DFT results

amorphous SiO2 with 4.1 OH per nm², reaction O-H* + TiCl4 → O-TiCl3* + HCl at a full inhibitor layer of bis(dimethylamino)dimethylsilane (bound by SiMe2(NMe2)2 + H* → SiC4H12N* + C2H7N; 2.1 per nm²), less one molecule per cell,, 1.45 nm² cell | HSE06-D3(BJ)//r2SCAN+rVV10 (remark: not checked against measurements; a higher saddle may lie on the way; an unconfirmed saddle; one patch of a glass that a learned potential made; the reference layer relaxed to a lower form; the slab has a lower form) | ΔETS (vs. separated reactants): -0.01 eV | energy barrier with respect to the adsorbed state: 0.57 eV
monoclinic IGZO (P2/m, monoclinic), complex formed by a Ga-on-Zn antisite and an In-site vacancy, Ga and Zn ordered in rows, charge -2, on the In site with 6 O at 2.15 to 2.21 Å, atom: Ga with 5 O at 1.82 to 2.35 Å, part of the defect | DFT-r2SCAN | ground-state Bader charge of Ga: 1.91 e | shift in the QTAIM atomic charge of Ga from its value in the defect-free crystal: -0.02 e